Simulation summary

Task: estimate the r2SCAN on HSE06 geometries result for Ca on Al's site next to Ga on Al's site in wurtzite AlN (space group P63mc) (charge 0, spin 1/2, about C1 symmetry, nucleus: N with 4 Al at 1.86 to 1.91 Å, 2.79 Å from the atom with the most spin).
Answer: ¹⁴N NQCC 0.10 MHz and Voronoi spin population of the atom 0.059 electrons

Task: estimate the PBEsol on r2SCAN geometries result for an extra Ni atom in amorphous SnO2 (charge +3, mean over cells) (remark: not checked against measurements; a learned potential made the glass; a saddle is unconfirmed; a lower path may be missing).
Answer: migration barrier over 10 Å from the lowest-energy site 3.11 eV

Q: What does r2SCAN+rVV10 give for hexafluoroacetylacetone (enol) adsorbed on fluorinated rutile TiO2(110), with 5.2 terminal F and 5.2 bridging F per nm² (coverage 0.87 per nm², intact) (remark: not checked against measurements; depends on the slab's thickness; the surface is metastable, as it has a lower form)?
A: The electronic adsorption energy ΔE_ads, exothermic negative is -0.60 eV.

Task: estimate the r2SCAN result for an O atom (bonded to 2 In and 1 Ga; 3.58 Å from the defect) at an O vacancy (charge +2; the missing O was bonded to 3 In and 1 Zn; nearest metals Zn at 2.1 Å, In at 2.3 Å, In at 2.4 Å, In at 2.6 Å and Ga at 3.8 Å) in In-Ga-Zn oxide (amorphous, 3:1:1 metal atomic ratio) (remark: such values missed their lab check; a learned potential made the glass).
Answer: electric quadrupole coupling constant C_Q of the O-17 nucleus 5.15 MHz and asymmetry parameter of the nuclear quadrupole interaction 0.69

Q: What does RPBE//rev-vdW-DF2 give for the reaction TiCpCl3* → TiCpCl2* + Cl* on Si-terminated C54-TiSi2(111) precovered with 3.3 (Cp) per nm² (1.82 nm² cell) (remark: only an estimate, as no saddle converged; the clean surface's cell may differ in width; it binds differently on the clean surface)?
A: The change in apparent activation energy relative to the clean surface, both measured from the gas phase is -0.08 eV.

Q: What does DD-PBE0 on HSE06 geometries give for Ge replacing La adjacent to Ge replacing La (Ge(La)–Ge(La)) in A-lanthanum oxide (charge +1, spin 1/2, about C1 symmetry, nucleus: Ge with 4 O at 1.75 to 1.79 Å, part of the defect, 3.76 Å from the atom with the most spin) (remark: this charge is never the stable one; the isotropic part lacks core polarization)?
A: The isotropic component of the germanium-73 hyperfine tensor is -0.42 MHz and the anisotropic ⁷³Ge hyperfine coupling constant b (A∥ = a + 2b) is -0.15 MHz.

Q: What does rev-vdW-DF2//r2SCAN+rVV10 give for the etch step (*O)2SiF2 + HF(g) + NH3(g) → (*O)SiF3 + *OH + NH3(g) (HF breaking the Si-O back bond, with NH3 as the proton's relay; once the site has reacted with 1 HF) on (101̄0) face of α-quartz SiO₂ carrying 7.6 vicinal silanol groups per nm² (1.31 nm² cell) (remark: r2SCAN+rVV10 missed its lab check on barriers; a lower path may exist)?
A: The transition-state energy minus the sum of the isolated reactant energies is -0.62 eV and the reverse barrier from an intermediate is 0.08 eV.

Task: estimate the r2SCAN+rVV10 result for the reaction N2H4(g) + CH3* → N2H3* + CH4(g) (exchange with a surface group; the molecule's H atom bonds to the surface group's C atom, and the rest of the molecule stays on the surface) at a surface In atom on H-terminated InN(0001) apart from the reaction site (H on three top atoms in four, a neighbouring In bears H, 1.30 nm² cell) (remark: not checked against measurements).
Answer: adsorption energy before reaction (negative if bound) -1.68 eV and reaction energy excluding product desorption (separated reactants to adsorbed products) -0.76 eV

Q: What does PBEsol on HSE06 geometries give for Mg replacing Ga adjacent to Be replacing Ga (Mg(Ga)–Be(Ga)) in wurtzite gallium nitride (space group P6₃mc) (charge -1, spin 1/2, about C1 symmetry, nucleus: N with 1 Be at 1.83 Å and 3 Ga at 1.94 to 1.96 Å, 2.79 Å from the atom with the most spin) (remark: the sign means little, as η is near 1)?
A: The ¹⁴N NQCC is -0.54 MHz.

Q: What does r2SCAN give for a Ga atom (neighbours O at 1.80, 1.88 and 1.99 Å; H at 1.79 Å; nearest metal Zn at 2.70 Å; 1.7 Å from the defect) at an O vacancy holding one H (charge 0; as H on metal; the missing O was bonded to 3 Ga; nearest metals Ga at 1.7 Å, Ga at 2.0 Å, Ga at 2.0 Å, Zn at 3.5 Å and Ga at 3.5 Å) in non-crystalline Ga-Zn oxide of metal composition Ga:Zn = 2:1 (remark: not checked against measurements; a learned potential made the glass; this method's Ga and In couplings were 30 to 70% too small in two measured radicals; the isotropic part lacks core polarization; this form is never the stable one in HSE06)?
A: The ⁶⁹Ga isotropic hyperfine coupling constant is 540 MHz, the ⁶⁹Ga principal hyperfine coupling (smallest in magnitude) is 511 MHz, the gallium-69 principal hyperfine parameter A of intermediate magnitude is 515 MHz and the largest-magnitude principal component of the gallium-69 hyperfine interaction is 593 MHz.

Q: What does r2SCAN give for a Zn atom (bonded to 4 O; to 5 O without the defect; 2.43 Å from the defect) at an O vacancy (charge +2; the missing O was bonded to 1 Ga and 3 Zn; nearest metals Zn at 1.7 Å, Zn at 2.4 Å, Ga at 2.4 Å, Zn at 3.0 Å and Ga at 3.3 Å) in amorphous In-Ga-Zn oxide (In:Ga:Zn = 1:1:2) (remark: such values missed their lab check; a learned potential made the glass; includes a lasting rearrangement of the glass)?
A: The zinc-67 quadrupolar coupling C_Q is -21.0 MHz and the asymmetry parameter of the nuclear quadrupole interaction is 0.70.

Q: What does ωB97X-D3(BJ) give for the entrance-channel complex for gas-phase formation of Sn(SiCl₃)Cl from SnCl₂ and SiCl₂ by insertion (singlet)?
A: The Sn–Cl separation for the bond that undergoes scission in the reaction is 2.61 angstrom, the Sn-Cl Mayer bond order (bond broken by the reaction) is 0.49, the Sn–Si separation for the bond created by the reaction is 3.42 angstrom, the Sn-Si MBO (bond formed on reaction) is 0.02, the Si–Cl separation for the bond created by the reaction is 2.30 angstrom and the Si-Cl MBO (bond formed on reaction) is 0.72.

Q: What does PBEsol on HSE06 geometries give for interstitial Ca in diamond cubic Si (space group Fd-3m) (charge 0, spin 1, about C3v symmetry, nucleus: Ca with 10 Si at 2.56 to 2.82 Å, part of the defect and with the most spin) (remark: probably depends on the cell's size; the isotropic part lacks core polarization)?
A: The isotropic ⁴³Ca hyperfine coupling a is -0.20 MHz and the anisotropic ⁴³Ca hyperfine constant b (A∥ = a + 2b) is 0.15 MHz.

Q: What does DD-PBE0 on HSE06 geometries give for Rh replacing Hf (Rh(Hf)) in monoclinic hafnium oxide (charge +2, spin 3/2, about C1 symmetry, nucleus: O with 3 Hf at 2.05 to 2.12 Å, 5.18 Å from the atom with the most spin) (remark: a lower, rearranged state exists)?
A: The ¹⁷O Fermi contact term is -3.82 MHz, the axial component of the ¹⁷O hyperfine tensor, (A∥ − A_iso)/2 is -4.97 MHz and the Voronoi spin population of the atom is 0.088 electrons.

Q: What does LAK on r2SCAN geometries give for an O atom (neighbours Zn at 1.83 Å (which has 2 O), Zn at 1.91 Å (4 O), Zn at 1.96 Å (4 O); 3.29 Å from the defect) at an O vacancy holding one H (charge 0; as H on metal; the missing O was bonded to 2 Ga and 2 Zn; nearest metals Zn at 2.0 Å, Zn at 2.1 Å, Ga at 2.1 Å, Ga at 2.3 Å and Zn at 3.1 Å) in In-Ga-Zn oxide (amorphous, 1:3:6 metal atomic ratio) (remark: a learned potential made the glass; this form is never the stable one in HSE06)?
A: The integrated s spin density within the atom's PAW sphere is 0.003 electrons and the atomic p spin population (PAW sphere) is 0.061 electrons.

Q: What does HSE06 ΔSCF give for an O atom (bonded to 2 Si at 1.64 Å with an angle of 123°; 2.7 Å from the defect's centre; 3.6 Å into the amorphous SiO2 from the interface) at a Si dangling bond (backed by three O) with added OH (charge 0; 4.5 Å into the amorphous SiO2 from the interface) in a stack of SiO₂-capped Si₀.₇₅Ge₀.₂₅(110) pseudomorphically strained to silicon (remark: atoms' shifts narrowly missed their lab check; one small model of the interface)?
A: The ΔBE(O 1s) vs. the interior mean of defect-free amorphous SiO₂ is 0.13 eV.

Task: estimate the r2SCAN+rVV10//rev-vdW-DF2 result for adsorbed MoF₆ on Mo(110) with preadsorbed Al at 14.3 atoms/nm² (1.12 nm² cell) (remark: the same calculation in rev-vdW-DF2 missed its lab check on clean surfaces; an adsorbed state may be short-lived).
Answer: adsorbate binding energy (negative = attractive) -4.69 eV and change in adsorption energy relative to the clean surface (positive = weaker binding) -1.32 eV

Task: estimate the r2SCAN result for the (001) surface plane of NiAl₃ (nickel trialuminide) (space group Pnma) (cementite-type structure, axes c < a < b, 19.0 Å slab, relaxed in the 1×1 cell, cut between atomic planes 1.10 Å apart, with Al outermost on both sides, for the Al atom 0.82 Å below the outermost atom).
Answer: vertical shift from the bulk lattice site (positive towards the vacuum) 0.21 angstrom, magnitude of the lateral shift from the unrelaxed bulk position 0.11 angstrom, Bader charge 1.38 e and nearest Al–Ni separation 2.374 angstrom

Task: estimate the PBE0-D3(BJ)/SMD//B3LYP-D4 result for the cleavage of the Si–Ge bond by aqueous HF₂⁻ in the Si(GeH₃)(OH)₂-GeH₃ cluster model of SiGe (2 further explicit waters, etchant at 1 mol/L, associative path) (remark: this method missed its lab check; the change with temperature is unreliable; ωB97M-V's barriers for Ge and SiGe are far above those from measured etch rates).
Answer: log10 of the pseudo-first-order Eyring rate constant per bond in s⁻¹ at 80 °C and 1 mol/L etchant 3.7

Q: What does LAK give for α-tungsten monoboride (remark: not checked against measurements)?
A: The Sharvin conductance per unit area through the (001) plane is 0.561 ×10¹⁵ S/m², the Sharvin conductance per unit area through the (100) plane is 0.789 ×10¹⁵ S/m², the Sharvin conductance per unit area through the (110) plane is 0.761 ×10¹⁵ S/m², the Sharvin conductance per unit area through the (101) plane is 0.784 ×10¹⁵ S/m², the Sharvin conductance per unit area through the (111) plane is 0.760 ×10¹⁵ S/m² and the average Sharvin conductance per unit area over all plane orientations is 0.719 ×10¹⁵ S/m².

Q: What does r2SCAN give for an O atom (bonded to 3 In and 1 Ga; 3.30 Å from the defect) at an O vacancy with one H 4.2 Å away (charge -1; as H on metal; the missing O was bonded to 2 In and 2 Ga; the metals nearest to the vacant site are In at 1.6 Å, Zn at 1.8 Å, Ga at 1.9 Å, Ga at 3.1 Å and Ga at 3.6 Å) in In-Ga-Zn oxide (amorphous, 2:3:1 metal atomic ratio) (remark: such values missed their lab check; a learned potential made the glass; it may ionize in a larger cell; metals trap two of the electrons, and in HSE06 such forms are almost never as stable as charge +1)?
A: The electric quadrupole coupling constant C_Q of the O-17 nucleus is -1.80 MHz and the asymmetry parameter of the nuclear quadrupole interaction is 0.80.

Task: estimate the r2SCAN+rVV10 result for methanol adsorbed on clean Nb(110) (coverage 0.81 per nm², reacted: split into CH3O (on Nb) and H (on Nb), 1 O-H bond opened) (remark: this method missed its lab check; other products may be lower).
Answer: E_ads for reactive adsorption from the gas phase (negative if exothermic) -2.94 eV

Task: estimate the r2SCAN result for CoAl (cobalt aluminide) (space group Pm3̄m) (in uniaxial strain normal to (111), lateral lattice held) (remark: run without spin, though a magnetic state lies lower at the highest stress).
Answer: ΔV/V_0 at 1.2% tensile strain 1.2 %, ΔV/V_0 at 3% tensile strain 3.0 %, ΔV/V_0 at 6% tensile strain 6.0 %, ΔV/V_0 at 9% tensile strain 9.0 %, ΔV/V_0 at 12% tensile strain 12.0 % and ΔV/V_0 at 15% tensile strain 15.0 %

Task: estimate the r2SCAN+rVV10 result for the reaction Sn(NH3)* + 4 F* → Sn vacancy + SnF4(NH3)(g) at a top Sn atom (originally bonded to 5 O and 1 F) on fluorinated rutile SnO2(110), with 9.3 F per nm² (1.29 nm² cell) (remark: not checked against measurements; a state may be metastable; sensitive to the slab's thickness).
Answer: etch product desorption energy 5.64 eV

Q: What does PBEsol on HSE06 geometries give for interstitial H (charge -1; 0.4 Å into the amorphous SiO2 from the interface; nearest its centre are H at 0.0 Å, Si at 1.4 Å and O at 2.4 Å) in a stack of a-HfO₂/a-SiO₂ stack (remark: atoms' shifts narrowly missed their lab check; one small model of the interface; includes a wider rearrangement of the stack)?
A: The defect-induced initial-state O 1s CLS of a single atom at 3.2 Å from the centre of the defect is -0.14 eV, the initial-state Si 2p core-electron binding energy shift (ΔCEBE) induced by the defect on one atom lying 3.3 Å from its centre, the lower in value of 2 classes at that radius is -0.41 eV, the defect-induced initial-state Si 2p binding-energy shift for one atom 3.3 Å from the defect center (higher-valued of 2 site types at that distance) is -0.12 eV and the defect-induced initial-state Hf 4f CLS of a single atom at 3.6 Å from the centre of the defect is -0.21 eV.

Task: estimate the harmonic transition-state theory on optB88-vdW//rev-vdW-DF2 result for HCOOH(ads) → CHOH(ads) + O(ads) on Rh(211) at a CH₂CHCH₂ precoverage of 2.8 nm⁻² (1.07 nm² cell) (remark: the same calculation in rev-vdW-DF2 missed its lab check on clean surfaces' barriers; the layer rearranges into a higher form than its reference, and a lower one may exist; the barrier may be too high, as the path starts above the reactants' lowest state).
Answer: log10 of the reverse rate constant in s⁻¹ at 300 °C, per site at unit coverages 4.5

Q: What does HSE06 give for antisite Si on the C sublattice (Si(C)) in 3C-silicon carbide (3C polytype, charge +1, spin 1/2, about Cs symmetry, nucleus: Si with 4 Si at 2.16 to 2.24 Å, part of the defect and with the most spin)?
A: The Voronoi spin population of the atom is 0.254 electrons, the PAW-sphere s spin population of the atom is 0.003 electrons, the PAW-sphere p spin population of the atom is 0.132 electrons and the atomic d spin population ρ_d (PAW sphere) is 0.008 electrons.

Task: estimate the r2SCAN result for a hydroxyl's H at interstitial H (charge -1; with two electrons trapped on metals) in non-crystalline Ga-Zn oxide of metal composition Ga:Zn = 1:2 (remark: such values missed their lab check, which had only other elements; a learned potential made the glass; some sites may ionize in a larger cell; some sites aren't minima in HSE06; most sites include a lasting rearrangement of the glass; most sites are probably less stable than at charge +1).
Answer: ²H C_Q magnitude (mean of the 10 sites on O bonded to 1 Ga and 2 Zn) 0.218 MHz, mean magnitude of the nuclear quadrupole coupling constant C_Q of ²H over the 6 sites whose O is bonded to 2 Zn 0.272 MHz and mean magnitude of the nuclear quadrupole coupling constant C_Q of ²H over the 8 sites whose O is bonded to 3 Zn 0.240 MHz

Task: estimate the HSE06 result for Hf replacing Ga adjacent to Ca replacing Ga (Hf(Ga)–Ca(Ga)) in monoclinic gallium oxide (in its lowest form at each charge) (remark: not checked against measurements).
Answer: trap level E_t − E_v (0/+) 0.50 eV, pressure coefficient of ε(+1/0) − E_V -5 meV/GPa and shift per unit pressure of the (+1/0) trap depth measured from the conduction band edge, E_C − E_T 51 meV/GPa

Q: What does rev-vdW-DF2 give for adsorbed CH₃CHCH₂ on Pt(111) (remark: this method missed its lab check on binding energies)?
A: The harmonic Gibbs free energy of adsorption at 10 Pa and 200 °C is -0.16 eV, the harmonic Gibbs free energy of adsorption at 10 Pa and 300 °C is 0.11 eV and the harmonic Gibbs free energy of adsorption at 10 Pa and 400 °C is 0.38 eV.

Task: estimate the r2SCAN result for interstitial O in monoclinic ZrO2 (space group P21/c) (net spin 1 μB at charge +1 and 0 μB at charge 0) (remark: one charge is never the lowest (negative U); such values missed their lab check).
Answer: E_rel (q = 0, from the q = +1 geometry) 1.60 eV

Q: What does r2SCAN+rVV10 give for a 4-atom Sb cluster on bare Ge(100), with buckled dimers (p(2×2)) (lowest form found, unreacted with the surface) (remark: this method missed its lab check; may include a change of the surface itself; the intact adatom is only metastable)?
A: The E_b = [n E_adatom/slab − E_cluster/slab − (n − 1) E_slab]/n is 0.58 eV and the E_(N−1) + E_1 − E_N (adsorbed clusters and isolated adatom) is 1.10 eV.